Q: What does PET-OMat-S (machine-learned potential) give for AgCuSnBi (space group P3m1, no. 156)?
A: The second-order elastic constant C44 is 18.46 GPa, the Voigt-Reuss-Hill Poisson ratio ν_VRH is 0.382, the longitudinal sound speed in the polycrystalline material is 2.861 km s⁻¹, the transverse wave speed cT in a polycrystalline solid is 1.250 km s⁻¹ and the Debye temperature (elastic) is 147.4 K.

Q: What does GGA-PBE give for Zr₂TiN₃ (space group C2/m, no. 12) (ordered C2/m structure with 50% unlike-atom pairs)?
A: The average volume per atom is 11.4 Å3/atom.

Task: estimate the r2SCAN meta-GGA result for CuAl7 (space group C2/m).
Answer: average volume per atom 15.3 Å3/atom

Task: estimate the GGA-PBEsol result for Ga₅PAs₄ (space group R3m, no. 160) (+0.5% equibiaxial strain in (0001)).
Answer: direction-averaged hole mass mh (harmonic mean) 0.092 m_0, strain energy 0.471 meV/atom and direction-averaged in-plane stress σip (positive for tension) 0.821 GPa